Calculated properties

Q: What does r2SCAN+rVV10 give for initially clean GaAs(110) after adsorption of 3.0 Br atoms per nm² (1.35 nm² cell) (remark: a rebuilt layer, which a real surface needn't reach)?
A: The average Bader atomic charge before the modification, for lifted surface Ga bonded to 2 of the added Br is 0.68 e, the mean q_Bader(Ga) after modification, lifted surface Ga bonded to 2 added Br atoms is 1.00 e, the mean bond length before surface treatment for the retained back bonds to arsenic of a lifted surface gallium atom binding 2 added Br is 2.417 Å and the mean d(Ga–As) of intact back bonds after modification (lifted surface Ga bearing 2 added Br) is 2.478 Å.

Task: estimate the r2SCAN+rVV10 result for initially bare Si0.5Ge0.5(100), with buckled dimers (p(2×2)), after adsorbing 8.2 Cl per nm² (1.23 nm² cell) (remark: a rebuilt layer, which a real surface needn't reach; one random arrangement of the alloy).
Answer: average Bader atomic charge before the modification, for lifted surface Si bonded to 2 of the added Cl 0.12 e and mean q_Bader(Si) after modification, lifted surface Si bonded to 2 added Cl atoms 1.59 e

Q: What does r2SCAN+rVV10 give for the clean Rh(100) surface after uptake of 3.5 N atoms/nm² (1.15 nm² cell) (remark: its electronic state is in doubt)?
A: The initial mean Bader charge of surface Rh later bonded to 1 added N is -0.04 e, the post-modification mean Bader charge of surface Rh bound to 1 added N is 0.17 e, the starting mean length of the surviving Rh–Rh back bonds at surface Rh to which 1 added N will be bonded is 2.650 Å and the mean Rh–Rh back-bond length after modification, intact back bonds of surface Rh bonded to 1 added N is 2.683 Å.

Q: What does r2SCAN+rVV10 give for initially clean m-ZrO2(001) with 0.9 HCl/nm² adsorbed (rearranged structure) (1.07 nm² cell)?
A: The initial mean Bader charge of surface O later bonded to 1 added H is -1.27 e, the post-modification mean Bader charge of surface O bound to 1 added H is -1.29 e, the average initial length of the O–Zr back bonds left unbroken by the modification, for surface O atoms that bond to 1 added H is 1.993 Å and the mean d(O–Zr) of intact back bonds, post-modification, surface O with 1 added H is 2.191 Å.

Task: estimate the r2SCAN+rVV10 result for a β-Si3N4(10-10) slab, initially unpassivated, carrying adsorbed hydrogen at an areal density of 13.6 atoms/nm² (1.32 nm² cell) (remark: a rebuilt layer, which a real surface needn't reach).
Answer: initial mean Bader charge of surface N later bonded to 1 added H -2.30 e, post-modification mean Bader charge of surface N bound to 1 added H -2.01 e, average initial length of the N–Si back bonds left unbroken by the modification, for surface N atoms that bond to 1 added H 1.642 Å and mean d(N–Si) of intact back bonds, post-modification, surface N with 1 added H 1.712 Å

Task: estimate the r2SCAN+rVV10 result for the clean Co(0001) surface after uptake of 9.5 Cl atoms/nm² (0.63 nm² cell).
Answer: initial mean Bader charge of surface Co later bonded to 1 added Cl -0.02 e, post-modification mean Bader charge of surface Co bound to 1 added Cl 0.18 e, starting mean length of the surviving Co–Co back bonds at surface Co to which 1 added Cl will be bonded 2.442 Å and mean Co–Co back-bond length after modification, intact back bonds of surface Co bonded to 1 added Cl 2.438 Å

Q: What does r2SCAN+rVV10 give for α-quartz SiO2(10-10) with 7.6 vicinal silanols per nm², after adsorbing 6.1 HCl per nm² (1.31 nm² cell)?
A: The average Bader atomic charge before the modification, for lifted surface O bonded to 2 of the added H is -1.49 e and the mean q_Bader(O) after modification, lifted surface O bonded to 2 added H atoms is -1.23 e.

Q: What does r2SCAN+rVV10 give for fluorinated anatase TiO2(101), with 5.2 terminal F and 5.2 bridging F per nm², after replacing 0.9 O per nm² by 2 F each (1.16 nm² cell) (remark: a rebuilt layer, which a real surface needn't reach)?
A: The initial mean Bader charge of surface Ti later bonded to 1 added F is 2.38 e, the post-modification mean Bader charge of surface Ti bound to 1 added F is 2.37 e, the mean back-bond length before the modification step for surface titanium that takes up 1 added F (only bonds to fluorine and oxygen that remain intact) is 1.944 Å and the avg. length of intact Ti–F/Ti–O back bonds, after modification, surface Ti with 1 added F is 1.952 Å.

Q: What does r2SCAN+rVV10 give for the initially bare InP(110) surface at HCl coverage of 6.1 nm⁻² (1.47 nm² cell) (remark: a rebuilt layer, which a real surface needn't reach)?
A: The average Bader atomic charge before the modification, for lifted surface In bonded to 3 of the added Cl is 0.87 e, the mean q_Bader(In) after modification, lifted surface In bonded to 3 added Cl atoms is 1.53 e, the mean bond length before surface treatment for the retained back bonds to phosphorus of a lifted surface indium atom binding 3 added Cl is 2.509 Å and the mean d(In–P) of intact back bonds after modification (lifted surface In bearing 3 added Cl) is 2.576 Å.

Q: What does r2SCAN+rVV10 give for the initially clean (010) facet of α-phase MoO3 with HCl adsorbed to a surface density of 7.0 × 10¹⁴ molecules/cm² (1.29 nm² cell) (remark: a rebuilt layer, which a real surface needn't reach; the slab may be too thin)?
A: The initial mean Bader charge of surface Mo later bonded to 1 added Cl is 2.80 e, the post-modification mean Bader charge of surface Mo bound to 1 added Cl is 2.73 e, the average initial length of the Mo–O back bonds left unbroken by the modification, for surface Mo atoms that bond to 1 added Cl is 1.953 Å and the mean d(Mo–O) of intact back bonds, post-modification, surface Mo with 1 added Cl is 1.912 Å.

Q: What does r2SCAN+rVV10 give for amorphous Si2N2O with 1.7 NH2, 3.4 OH and 3.4 NH per nm², after adsorbing 0.8 HF per nm² (1.18 nm² cell) (remark: a rebuilt layer, which a real surface needn't reach; one patch of a glass that a learned potential made; the starting surface has a lower form)?
A: The initial mean Bader charge of surface N later bonded to 1 added H is -2.37 e, the post-modification mean Bader charge of surface N bound to 1 added H is -2.03 e, the average initial length of the N–Si back bonds left unbroken by the modification, for surface N atoms that bond to 1 added H is 1.753 Å and the mean d(N–Si) of intact back bonds, post-modification, surface N with 1 added H is 1.695 Å.

Task: estimate the r2SCAN+rVV10 result for clean CoSi2(111) (Si-Co-Si trilayer at the surface) after uptake of 12.8 Br/nm² (1.10 nm² cell) (remark: a rebuilt layer, which a real surface needn't reach).
Answer: initial mean Bader charge of surface Co later bonded to 1 added Br -1.02 e, post-modification mean Bader charge of surface Co bound to 1 added Br -0.54 e, average initial length of the Co–Si back bonds left unbroken by the modification, for surface Co atoms that bond to 1 added Br 2.291 Å and mean d(Co–Si) of intact back bonds, post-modification, surface Co with 1 added Br 2.330 Å

Q: What does r2SCAN+rVV10 give for initially clean NiSi(010) (Pnma setting, b the shortest axis) after adsorption of 14.2 O/nm² (1.13 nm² cell) (remark: a rebuilt layer, which a real surface needn't reach; the starting surface has a lower form)?
A: The initial mean Bader charge of surface Ni later bonded to 1 added O is -0.28 e, the post-modification mean Bader charge of surface Ni bound to 1 added O is -0.07 e, the average initial length of the Ni–Si back bonds left unbroken by the modification, for surface Ni atoms that bond to 1 added O is 2.309 Å and the mean d(Ni–Si) of intact back bonds, post-modification, surface Ni with 1 added O is 2.235 Å.

Q: What does r2SCAN+rVV10 give for initially bare monoclinic WO3(001), after replacing 3.7 O per nm² by S (1.08 nm² cell)?
A: The initial mean Bader charge of surface W later bonded to 1 added S is 3.12 e, the post-modification mean Bader charge of surface W bound to 1 added S is 2.80 e, the average initial length of the W–O back bonds left unbroken by the modification, for surface W atoms that bond to 1 added S is 2.008 Å and the mean d(W–O) of intact back bonds, post-modification, surface W with 1 added S is 2.009 Å.

Task: estimate the r2SCAN+rVV10 result for initially bare W(100), after adsorbing 30.0 F per nm² (0.80 nm² cell) (remark: a rebuilt layer, which a real surface needn't reach; r2SCAN+rVV10's magnetism here may be an artefact).
Answer: average Bader atomic charge before the modification, for lifted surface W bonded to 6 of the added F -0.11 e and mean q_Bader(W) after modification, lifted surface W bonded to 6 added F atoms 3.41 e

Task: estimate the r2SCAN+rVV10 result for initially bare TiN(100), after adsorbing 2.8 I per nm² (0.71 nm² cell).
Answer: initial mean Bader charge of surface Ti later bonded to 1 added I 1.84 e, post-modification mean Bader charge of surface Ti bound to 1 added I 1.90 e, average initial length of the Ti–N back bonds left unbroken by the modification, for surface Ti atoms that bond to 1 added I 2.092 Å and mean d(Ti–N) of intact back bonds, post-modification, surface Ti with 1 added I 2.142 Å

Task: estimate the r2SCAN+rVV10 result for initially bare GaN(10-10), after replacing 2.0 N per nm² by 3 F each (0.99 nm² cell).
Answer: initial mean Bader charge of surface Ga later bonded to 1 added F 1.62 e, post-modification mean Bader charge of surface Ga bound to 1 added F 1.77 e, average initial length of the Ga–N back bonds left unbroken by the modification, for surface Ga atoms that bond to 1 added F 1.918 Å and mean d(Ga–N) of intact back bonds, post-modification, surface Ga with 1 added F 1.936 Å

Q: What does r2SCAN+rVV10 give for O-covered (11.5 per nm²) rearranged C54-TiSi2(001), starting from the bare surface (1.57 nm² cell) (remark: a rebuilt layer, which a real surface needn't reach; r2SCAN+rVV10's magnetism here may be an artefact)?
A: The initial mean Bader charge of surface Si later bonded to 1 added O is -0.56 e, the post-modification mean Bader charge of surface Si bound to 1 added O is 0.41 e, the mean length of the intact back bonds to Si, Ti before the modification (surface Si bonded to 1 O of the added atoms) is 2.585 Å and the mean length of the intact back bonds to Si, Ti after the modification (surface Si bonded to 1 O of the added atoms) is 2.682 Å.

Q: What does r2SCAN+rVV10 give for the initially bare hexagonal La2O3(0001) surface with 2 Br in place of each of 1.7 O per nm² (1.20 nm² cell)?
A: The initial mean Bader charge of surface La later bonded to 1 added Br is 2.09 e, the post-modification mean Bader charge of surface La bound to 1 added Br is 2.06 e, the average initial length of the La–O back bonds left unbroken by the modification, for surface La atoms that bond to 1 added Br is 2.548 Å and the mean d(La–O) of intact back bonds, post-modification, surface La with 1 added Br is 2.553 Å.

Q: What does r2SCAN+rVV10 give for H-terminated Si(110) (one H per top Si atom) with 4.8 H per nm² replaced by I (1.25 nm² cell)?
A: The initial mean Bader charge of surface Si later bonded to 1 added I is 0.67 e, the post-modification mean Bader charge of surface Si bound to 1 added I is 0.30 e, the starting mean length of the surviving Si–Si back bonds at surface Si to which 1 added I will be bonded is 2.346 Å and the mean Si–Si back-bond length after modification, intact back bonds of surface Si bonded to 1 added I is 2.335 Å.

Task: estimate the r2SCAN+rVV10 result for HCl-adsorbed a-HfO2 (10.0 HCl/nm², initially bare surface) (1.20 nm² cell) (remark: a rebuilt layer, which a real surface needn't reach; one patch of a glass that a learned potential made).
Answer: average Bader atomic charge before the modification, for lifted surface Hf bonded to 3 of the added Cl 2.66 e, mean q_Bader(Hf) after modification, lifted surface Hf bonded to 3 added Cl atoms 2.60 e, mean bond length before surface treatment for the retained back bonds to oxygen of a lifted surface hafnium atom binding 3 added Cl 2.084 Å and mean d(Hf–O) of intact back bonds after modification (lifted surface Hf bearing 3 added Cl) 2.075 Å

Task: estimate the r2SCAN+rVV10 result for the SrO-terminated, hydroxylated and reconstructed tetragonal SrTiO3(001) surface with two-Sr-bridging OH and lattice OH, after exchanging 6.6 OH per nm² for Br (1.21 nm² cell) (remark: a rebuilt layer, which a real surface needn't reach).
Answer: initial mean Bader charge of surface Ti later bonded to 1 added Br 2.33 e, post-modification mean Bader charge of surface Ti bound to 1 added Br 2.27 e, average initial length of the Ti–O back bonds left unbroken by the modification, for surface Ti atoms that bond to 1 added Br 1.930 Å and mean d(Ti–O) of intact back bonds, post-modification, surface Ti with 1 added Br 1.931 Å

Q: What does r2SCAN+rVV10 give for Ge(100)-(2×1), with one H on each dimer atom, after replacing 1.6 H per nm² by Br (1.28 nm² cell)?
A: The initial mean Bader charge of surface Ge later bonded to 1 added Br is 0.31 e, the post-modification mean Bader charge of surface Ge bound to 1 added Br is 0.37 e, the starting mean length of the surviving Ge–Ge back bonds at surface Ge to which 1 added Br will be bonded is 2.463 Å and the mean Ge–Ge back-bond length after modification, intact back bonds of surface Ge bonded to 1 added Br is 2.469 Å.

Task: estimate the r2SCAN+rVV10 result for initially clean amorphous Al2O3 with 0.9 O atoms per nm² replaced by S (1.11 nm² cell) (remark: one patch of a glass that a learned potential made).
Answer: initial mean Bader charge of surface Al later bonded to 1 added S 2.57 e, post-modification mean Bader charge of surface Al bound to 1 added S 2.51 e, average initial length of the Al–O back bonds left unbroken by the modification, for surface Al atoms that bond to 1 added S 1.822 Å and mean d(Al–O) of intact back bonds, post-modification, surface Al with 1 added S 1.811 Å

Q: What does r2SCAN+rVV10 give for the initially bare Cu2O(111) surface at HCl coverage of 2.4 nm⁻² (1.24 nm² cell) (remark: a rebuilt layer, which a real surface needn't reach)?
A: The initial mean Bader charge of surface O later bonded to 1 added H is -1.08 e, the post-modification mean Bader charge of surface O bound to 1 added H is -1.20 e, the average initial length of the O–Cu back bonds left unbroken by the modification, for surface O atoms that bond to 1 added H is 1.801 Å and the mean d(O–Cu) of intact back bonds, post-modification, surface O with 1 added H is 1.884 Å.